Simulation summary

Calculations on the (100) tetragonal rutile SnO2 surface (12.1 Å thick film) with RPBE+D3 yield a specific surface energy of 1.2 J/m².
With PW91, we obtain for the (010) TiZrSi2 surface [No. 11] (7.4 Å thick film) (remark: doubtful: it includes the strain energy of another functional's geometry) a specific surface energy of 1.8 J/m².
Calculations on the (001) Au2Pd surface [No. 139] (5.9 Å thick film) with PBE yield a specific surface energy of 0.9 J/m².
With PBE, we obtain for the (100) surface of Ni2GaSb [Pmn21] (7.3 Å film) (remark: doubtful: it includes the strain energy of another functional's geometry) a specific surface energy of 1.1 J/m².
With PBEsol, we obtain for the (100) Al4GaP5 surface [No. 44] (5.8 Å thick film) a specific surface energy of 1.0 J/m².
With PET-OMat-S (machine-learned potential), we obtain for the (11-20) Al4CuRu surface [No. 166] (4.0 Å thick film) a specific surface energy of 1.3 J/m².
Calculations on the (110) ZnCuNi2 surface [No. 225] (4.0 Å thick film) with PET-OMat-S (machine-learned potential) yield a specific surface energy of 1.6 J/m².
With RPBE, we obtain for the (100) Al2Ti surface [No. 65] (3.9 Å thick film) (remark: doubtful: it includes the strain energy of another functional's geometry) a specific surface energy of 1.6 J/m².